AlGa4ScN6 in P3m1, #156 by DFT (PBEsol) => elastic constant C13 102.7 GPa, elastic constant C33 333.7 GPa, elastic constant C44 63.61 GPa, Poisson's ratio (Hill average) 0.296, longitudinal speed of sound in a polycrystal 7.546 km/s, transverse speed of sound in a polycrystal 4.065 km/s
SnPbS2 in R-3m, #166 by r2SCAN meta-GGA => lattice constant a 4.168 Å, lattice constant c 40.85 Å, density 6.322 g/cm³, mean distance to the nearest neighbour 2.937 Å [lab value: SnPbS2 (teallite, Pnma): density = 6.36 g/cm³ (measured on mineral)]
Hg3Be3S4Se2 in P3m1, #156 by DFT (PBEsol) => volume 20.1 Å³/atom
ZnCa2O3 in P-3m1, #164 by DFT (PBEsol) => hole mass (harmonic mean over directions) 0.880 m_e, shear modulus (Hill average) 45.96 GPa, Young's modulus (Hill average) 123.7 GPa, elastic constant C11 208.4 GPa, elastic constant C12 116.2 GPa